Calculated properties

[PBE] La3Al (Pnma): calculated bandgap = 0.00 eV; vs experiment: La3Al (P63/mmc): band gap 0 eV (a metal, no gap)
[r2SCAN] Ac2Ir2In (P4/mbm, tetragonal): calculated bandgap = 0.00 eV
[r2SCAN+U] Co2F5 (C2): calculated bandgap = 1.12 eV
[r2SCAN] lithium molybdate (C2, monoclinic): calculated bandgap = 4.53 eV
[r2SCAN+rVV10] VOBrCl (C2, monoclinic): calculated bandgap = 1.44 eV
[r2SCAN] Ti2Ta3C3N2 (I4/mmm, tetragonal): calculated bandgap = 0.00 eV
[r2SCAN+rVV10] RbSm2Ag3Se5 (Cmcm, orthorhombic) (remark: 4f levels left out): calculated bandgap = 1.49 eV
[HSE06] Ba2AuBi (I4/mmm, tetragonal): calculated bandgap = 0.42 eV